{"compound": "W2IrPt (110)", "space_group": "P4/mmm, tetragonal", "system": "t_film = 3.9 Å", "method": "DFT (r2SCAN)", "mean nearest-neighbour (NN) spacing [Å]": 2.572, "separation of the film's two opposite outermost atomic planes [Å]": 1.840, "shortest nearest-neighbor distance [Å]": 2.523}
{"compound": "K2NaZnF6 (110)", "space_group": "Fm-3m, cubic", "system": "t_film = 11.7 Å", "method": "DFT (r2SCAN)", "mean nearest-neighbour (NN) spacing [Å]": 2.124, "separation of the film's two opposite outermost atomic planes [Å]": 11.07, "shortest nearest-neighbor distance [Å]": 1.878}
{"compound": "NaSrAs (110)", "space_group": "F-43m, cubic", "system": "t_film = 10.1 Å", "method": "hybrid DFT (HSE06)", "mean nearest-neighbour (NN) spacing [Å]": 3.038, "separation of the film's two opposite outermost atomic planes [Å]": 7.515, "shortest nearest-neighbor distance [Å]": 3.009}
{"compound": "ZrRhCuIn", "system": "(110) film, about 9 Å thick, with Co for the outermost Cu", "method": "DFT (PBEsol)", "mean nearest-neighbour (NN) spacing [Å]": 2.598, "distance between the outermost atomic planes [Å]": 7.151, "nearest-neighbour distance from a substitution site to the rest of the slab [Å]": 2.439}
{"compound": "BaSrCuGe", "system": "(11-20) film, about 9 Å thick (on the ordered crystal's own axes), with Ca for the outermost Ba", "method": "DFT (PBEsol)", "mean nearest-neighbour (NN) spacing [Å]": 2.717, "distance between the outermost atomic planes [Å]": 6.432, "nearest-neighbour distance from a substitution site to the rest of the slab [Å]": 2.947}
{"compound": "CaPt2AlSi (100)", "space_group": "P4/nmm, tetragonal", "system": "t_film = 4.1 Å", "method": "DFT (r2SCAN)", "mean nearest-neighbour (NN) spacing [Å]": 2.488, "separation of the film's two opposite outermost atomic planes [Å]": 2.864, "shortest nearest-neighbor distance [Å]": 2.340}
{"compound": "TaNiGa (10-10)", "space_group": "P-62m, hexagonal", "system": "t_film = 21.7 Å", "method": "DFT (r2SCAN)", "mean nearest-neighbour (NN) spacing [Å]": 2.451, "separation of the film's two opposite outermost atomic planes [Å]": 20.35, "shortest nearest-neighbor distance [Å]": 2.352}
{"compound": "GeSiO4", "space_group": "Cmmm", "system": "(010) surface, 6.1 Å film", "method": "hybrid DFT (HSE06)", "mean nearest-neighbour (NN) spacing [Å]": 1.767, "separation of the film's two opposite outermost atomic planes [Å]": 5.559, "shortest nearest-neighbor distance [Å]": 1.674}
{"compound": "GaAl3As3Sb (11-20)", "space_group": "P3m1, trigonal", "system": "t_film = 10.2 Å", "method": "hybrid DFT (HSE06)", "mean nearest-neighbour (NN) spacing [Å]": 2.462, "separation of the film's two opposite outermost atomic planes [Å]": 9.221, "shortest nearest-neighbor distance [Å]": 2.397}
{"compound": "MgYAu2 (110)", "space_group": "P4/mmm, tetragonal", "system": "t_film = 9.6 Å", "method": "DFT (r2SCAN)", "mean nearest-neighbour (NN) spacing [Å]": 2.880, "separation of the film's two opposite outermost atomic planes [Å]": 7.607, "shortest nearest-neighbor distance [Å]": 2.813}
{"compound": "Ti4W (001)", "space_group": "P21/m, monoclinic", "system": "t_film = 6.9 Å", "method": "DFT (r2SCAN)", "mean nearest-neighbour (NN) spacing [Å]": 2.615, "separation of the film's two opposite outermost atomic planes [Å]": 5.620, "shortest nearest-neighbor distance [Å]": 2.568}
{"compound": "SrPd2Al", "space_group": "Pmmn", "system": "(010) surface, 13.7 Å film", "method": "DFT (r2SCAN)", "mean nearest-neighbour (NN) spacing [Å]": 2.705, "separation of the film's two opposite outermost atomic planes [Å]": 12.87, "shortest nearest-neighbor distance [Å]": 2.514}
{"compound": "Ru5AuGa6 (001)", "space_group": "Immm, orthorhombic", "system": "t_film = 12.7 Å", "method": "DFT (r2SCAN)", "mean nearest-neighbour (NN) spacing [Å]": 2.562, "separation of the film's two opposite outermost atomic planes [Å]": 10.99, "shortest nearest-neighbor distance [Å]": 2.498}
{"compound": "AgAlTe2 (110)", "space_group": "Pmn21, orthorhombic", "system": "t_film = 7.9 Å", "method": "hybrid DFT (HSE06)", "mean nearest-neighbour (NN) spacing [Å]": 2.585, "separation of the film's two opposite outermost atomic planes [Å]": 6.686, "shortest nearest-neighbor distance [Å]": 2.511}
{"compound": "Rb2PdO2 (010)", "space_group": "Cmc21, orthorhombic", "system": "t_film = 22.3 Å", "method": "hybrid DFT (HSE06)", "mean nearest-neighbour (NN) spacing [Å]": 2.324, "separation of the film's two opposite outermost atomic planes [Å]": 20.95, "shortest nearest-neighbor distance [Å]": 2.043}
{"compound": "Ti2NbAl3", "space_group": "P-3m1", "system": "(11-20) surface, 4.5 Å film", "method": "DFT (PBEsol)", "mean nearest-neighbour (NN) spacing [Å]": 2.672, "separation of the film's two opposite outermost atomic planes [Å]": 2.624, "shortest nearest-neighbor distance [Å]": 2.616}